Calculated properties

## α-quartz SiO2 (P3221, no. 154), H-Al pair (H(i)–Al(Si)), ground-state structure at each charge state q
r2SCAN results
remark: not checked against measurements
relaxation volume in charge state 0: 10.6 Å³
formation energy sensitivity to equibiaxial tensile strain in the (001) plane for the defect with charge 0, ∂E_form/∂ε: -51 meV/%
rate of change of the formation energy with uniaxial-stress tensile strain along [100], q = 0, lowest value over orientations: -39 meV/%
maximum ∂E_form/∂ε over orientations, uniaxial tension along [100] with lateral relaxation, charge state 0: -3 meV/%

## fluorinated m-ZrO2(-111) with 18.0 F/nm², reaction Zr* + 4 F* + 3 Zn(C2H5)2(g) → Zr vacancy + ZrF(C2H5)3(g) + 3 ZnF(C2H5)(g) at a top Zr atom (originally bonded to 6 F; already out on the surface, 6.4 Å from its lattice site), surface: rebuilt, cell area: 1.33 nm²
HSE06-D3(BJ)//r2SCAN+rVV10 results
remark: r2SCAN+rVV10 missed its lab check on which materials etch; the last uptake includes an O atom's return to its site; the surface has many rebuilt forms, and lower ones may exist; the surface is metastable, as it has a lower form
energy of the overall reaction per atom removed: 6.09 eV

## alpha-Al2O3 (R-3c, no. 167), Mo atom occupying an Al lattice site, M_tot = 1 μ_B at q = -2, M_tot = 0 μ_B at q = -3
HISS results
remark: such values missed their lab check
relaxation energy in charge state -2, from the equilibrium geometry of charge state -3: 1.13 eV
electron–phonon coupling strength (Huang–Rhys factor) in charge state -2, from the geometry of charge state -3: 14
1D effective phonon energy ħΩ, charge -2, -2/-3 CCD: 73 meV
relaxation energy in charge state -3, from the equilibrium geometry of charge state -2: 1.10 eV
electron–phonon coupling strength (Huang–Rhys factor) in charge state -3, from the geometry of charge state -2: 14
1D effective phonon energy ħΩ, charge -3, -2/-3 CCD: 71 meV

## polar Pca2₁ phase of ZrO2 with 12.5 cat.% Sc and 6.25 cat.% Mo, zero pressure, one Zr26Sc4Mo2O64 SQS
HSE06 results
remark: not checked against measurements
tr(ε∞)/3: 4.70

## 4H-SiC, Se atom occupying a C lattice site, 4H polytype, charge 0, on the C site with 4 Si at 1.88 to 1.90 Å, atom: C with 4 Si at 1.84 to 1.90 Å, 3.2 Å from the defect
r2SCAN results
ground-state Bader charge of C: -2.74 e
change in C Bader charge relative to the perfect crystal: -0.01 e

## acetic-acid-assisted wet-etch step in which water cleaves the Si-O bond of Si(OSiH3)2F-OSiH3, a cluster representing SiO2, associative pathway, 3 additional explicit waters, etchant concentration 1 mol/L
LC-ωPBE-D3(BJ)/SMD//B3LYP-D4 results
remark: this method missed its lab check; the change with temperature is unreliable
log10(k_Eyring/s⁻¹) per bond at 80 °C with 1 mol/L etchant: 2.4

## amorphous In-Ga-Zn-O (In:Ga:Zn = 1:3:6), O atom (neighbours Ga at 1.77 Å (which has 4 O), Zn at 1.92 Å (4 O), Zn at 2.11 Å (4 O); 2.22 Å from the defect) at an O vacancy holding one H (charge +1; as H on metal; the missing O was bonded to 2 Ga and 2 Zn; nearest metals Zn at 1.8 Å, Ga at 1.9 Å, Ga at 2.4 Å, Zn at 2.4 Å and Ga at 3.5 Å)
r2SCAN results
remark: not checked against measurements; a learned potential made the glass; without the cell's charged background, about 0.2 eV higher per unit of positive charge; with the core hole its sign may differ
ΔEB(O 1s, initial state) with respect to the pristine-film O average: 0.10 eV
initial-state chemical shift of the O 1s XPS binding energy from the same atom's defect-free value: 0.50 eV

## F on O's site in amorphous In-Ga-Zn oxide (In:Ga:Zn = 1:4:1)
HSE06 results
remark: a learned potential made the glass; not checked against measurements; some of the neutral vacancies are shallow in r2SCAN, and may ionise in a larger cell
standard deviation over sites of the Fermi level, counted upwards from the conduction band minimum, at which the ion takes two electrons and parts into a neutral O vacancy and a distant ion (charge +1): 0.28 eV

## hexagonal La2O3 (P-3m1, no. 164), Ti atom occupying a La lattice site, M_tot = 0 μ_B at q = +1, M_tot = 1 μ_B at q = 0
HSE06 results
remark: the host also self-traps holes; from an extrapolated curve; such barriers missed their lab check, and real ones can be far lower
Marcus hole-capture barrier, q = 0: 1.18 eV

## amorphous Ta2O5 with 4.7 OH per nm², etch step *Ta + *OH + HF(g) + NH3(g) → *Ta-F + H2O(g) + NH3(g) (HF turning OH into H2O, with NH3 as the proton's relay), at a site with one Ta that starts bonded to O at 1.88, O at 1.89, O at 1.90, O at 1.91 and O at 2.05 Å, 1.27 nm² cell
HSE06-D3(BJ)//r2SCAN+rVV10 results
remark: not checked against measurements; a higher saddle may lie on the way; one patch of a glass that a learned potential made; the saddle covers only a later part of the step; the surface is metastable, as it has a lower form
activation energy barrier with the start of the path taken as zero: 0.04 eV
relative TS energy (separated reactants = 0): -1.74 eV

## the gas-phase ligand exchange Mo(CH2CHCH2)4 + BH3 → MoH(CH2CHCH2)3 + BH2CH2CHCH2
transition-state theory with Eckart tunneling on ωB97M-V//ωB97X-D3(BJ) results
remark: not checked against measurements; the pair may be trapped as a complex
log10 of the high-pressure-limit rate constant (cm³ molecule⁻¹ s⁻¹) at 100 °C: -20.1
log10 of the high-pressure-limit rate constant (cm³ molecule⁻¹ s⁻¹) at 200 °C: -18.6
log10 of the high-pressure-limit rate constant (cm³ molecule⁻¹ s⁻¹) at 300 °C: -17.6
log10 of the high-pressure-limit rate constant (cm³ molecule⁻¹ s⁻¹) at 400 °C: -16.9

## bare Ru(0001), band of the bend of CH bonded to two C, Pt and Ru (the 7th highest in wavenumber of 8 such; 2 modes per cell) at the reacting site after the step Pt(MeCp)Me3 → C9H15Pt* + H* (Pt(MeCp)Me3 dissociates at a C-H bond of the ring's methyl), 1.0 nm² cell
r2SCAN+rVV10 results
remark: such values missed their lab check in r2SCAN+rVV10; the product may have lower forms
intensity-weighted ⟨ν̃_harm⟩: 755 cm-1
harmonic frequency with H replaced by D: 544 cm-1